* YAu2Si2 in I4/mmm: r²SCAN width of the spectral range with hyperbolic behavior 0.00 eV, CIELAB chroma 2, lightness L* 76, redness (a*) -2, b* -1, plasma energy (minimum over polarisation directions) 4.92 eV
* Ba3Cr2O8 in R-3m: Meep, on r2SCAN with the gap of HSE06 wire-grid polarisation extinction ratio for 193 nm light 10.4 dB, wire-grid transmittance T at λ = 193 nm 54 %
* Cu2ZnSiTe2Se2(001) slab in Fmm2: r2SCAN+rVV10 (remark: may be polar) surface energy per unit area 1.0 J/m^2
* ScTa4C5 in I4/m: r²SCAN mass per unit volume 12.25 g/cc, energy relative to competing phases 0 meV per atom, cohesive energy (E_coh) 8.15 eV/atom, electronic density of states at the Fermi level N(E_F) 0.24 per eV per atom
* Cu3W2O9 in Pnma: r2SCAN+U shear elastic modulus 30 GPa, modulus of elasticity 75 GPa
* ilmenite-type ZnTiO3: Boltzmann equation in r2SCAN relative coherence contribution to the lattice thermal conductivity at 300 K (BTE, r2SCAN) 9.24 %, max/min LTC anisotropy at 300 K (DFT-r2SCAN + BTE) 1.23, lowest directional κ_L at 300 K (r2SCAN, phonon BTE) 5.23 W m⁻¹ K⁻¹, mean phonon Γ/ω at 300 K (r2SCAN BTE) 3.19 %, isotropic average of the lattice thermal conductivity at 300 K at the r2SCAN level 6.04 W m⁻¹ K⁻¹
* Ba2HgO3 in R-3m: HSE E_form -1.9 eV/atom
* Cu2CdSnSe3S in Cm: r2SCAN+rVV10 (remark: without scattering by electrons) BTE-calculated LTC along the a axis at 300 K using r2SCAN 5.16 W m⁻¹ K⁻¹, BTE-calculated b-direction phonon thermal conductivity κ_ph at 300 K in r2SCAN 4.78 W m⁻¹ K⁻¹, lattice thermal conductivity κ_L in the c direction at 300 K from the phonon BTE with the r2SCAN functional 4.62 W m⁻¹ K⁻¹, lattice contribution to the thermal conductivity at 300 K (directional average, single isotope per element, r2SCAN + BTE) 4.77 W m⁻¹ K⁻¹, κ_L along the highest-κ direction at 300 K (r2SCAN, BTE) 5.16 W m⁻¹ K⁻¹